First-principles data

We ran r2SCAN-L on Ba2PdPtS12 (P-1) (remark: doubtful: it includes the strain energy of another functional's geometry) and found that its formation energy per atom is -0.68 eV/atom. When Sr2AlInBi4 (Pmma) is calculated with TM (remark: doubtful: it includes the strain energy of another functional's geometry), the formation energy per atom is -0.40 eV/atom. When ScCuSnS3 (Cmc21) is calculated with TM (remark: doubtful: it includes the strain energy of another functional's geometry), the formation energy per atom is -1.07 eV/atom. When AgCd2GaSe4 (Cm) is calculated with HSE06, the formation energy per atom is -0.62 eV/atom. When Cu4Ge (P4/nbm) is calculated with rMS-RPBEl (remark: doubtful: it includes the strain energy of another functional's geometry), the formation energy per atom is 0.13 eV/atom. When SbAs3Ag4Se8 (R-3m) is calculated with PET-OMat-S (machine-learned potential), the formation energy per atom is -0.09 eV/atom. When CuIrRu8Ni6 (C2/m) is calculated with r2SCAN+rVV10, the formation energy per atom is 0.19 eV/atom. When Mg2Nb2O7 (C2/m) is calculated with r2SCAN, the formation energy per atom is -2.93 eV/atom.